Computed values

compound & functional & dTS(C-F), breaking bond [Å] & magnitude of the TS imaginary frequency with the slab atoms held fixed [cm^-1] & net QTAIM charge on the adsorbate in the transition state [e] & ΔE_ZPE‡ for the forward reaction [eV] \\
\hline
CF2C(O)CHC(CF3)O(a) → CF3C(O)CHC(CF)O(a) + F(a) on the Ru(0001) facet & rev-vdW-DF2 & 1.94 & 270 & -1.47 & -0.05 \\